## Al1 Ni4 in I4/m, #87
PET-OMat-S (machine-learned potential) results
ΔE_f: -0.32 eV atom⁻¹

## ScGaNb2O8 in P-1, +4.5% biaxial strain in the (010) plane
r2SCAN0 results
computed minimum direct band gap: 5.437 eV

## Ca6 Ir1 O1 in P-31m, #162
SevenNet-l3i5 (machine-learned potential) results
stiffness matrix element C44: 10.64 GPa
ν (Hill average): 0.360
polycrystalline longitudinal elastic wave velocity v_l: 3.983 km s⁻¹
transverse sound velocity v_t of the polycrystalline aggregate: 1.863 km s⁻¹
elastic-constant Debye temperature T_D: 194.8 K

## Al1 La1 Pd1 in P-6m2, #187
optB88-vdW results
D(E) averaged from about 0.2 eV below to about 0.2 eV above E_F: 0.878 states/eV per atom
average v_F: 4.175 10⁵ m/s

## Cs6RbKAg4P4 in Cm
DFT (PBEsol) results
remark: doubtful
electron band mass: 0.42 m₀

## Cd1 Ge1 K2 Se4 in I-4, #82
DFT (LDA) results
directionally averaged hole effective mass (harmonic mean): 0.528 m₀

## Hf2 N1 Ti1 in Cmmm, #65
hybrid DFT (HSE06) results
remark: without LO-TO splitting
ω_max(Γ): 681 cm-1

## Mn1 Te2 in Cmce, #64, biaxially strained by -1.6% in the (001) plane
PBEsol+DMFT results
largest paramagnetic-state d-shell local moment at long times: 2.962 μ_B
largest instantaneous d-electron local moment: 3.225 μ_B

## Cu2 K2 S1 Te1 in Amm2, #38, in the unit cell of Rb2Cu2STe
DFT (PBEsol) results
electron band mass: 0.36 m₀

## PtSi2O4 in P21/c, -1% uniaxial strain along [100]
rev-vdW-DF2 results
remark: doubtful
directionally averaged hole effective mass (harmonic mean): 0.657 m₀

## S2 Se2 Te2 Zr3 in P1, #1, P1-ordered, unlike-pair fraction 60%
HSE06+D3(BJ) results
remark: doubtful: it includes the strain energy of another functional's geometry
ΔE_f: -1.44 eV atom⁻¹

## Ti8Re in I4/mmm
DFT (PBEsol) results
ΔE_f: -0.04 eV atom⁻¹